Computed values

Compound  Symmetry  System  Functional  Result
CsAg3O2  P-3m1  -  DFT-PBEsol  calculated band gap 1.4 eV
CoNiGeSi  Pmn2₁  on the lattice of NiPtGeSi  revPBE  density of states within about 0.2 eV of the Fermi level 0.512 states/eV per atom